Compound, System, Functional, Remark, (-1/-2) charge transition level above the a-InGa₃Zn₂O₈ VBM [eV]
Ga vacancy containing extra H near the interface of amorphous HfO₂ on amorphous InGa₃Zn₂O₈, "within non-crystalline InGa₃Zn₂O₈, 3.0 Å from interface no. 1", HISS, one site in one model; a metastable level in HSE06; includes a wider rearrangement of the stack; the same calculation in HSE06 missed its lab check, 1.78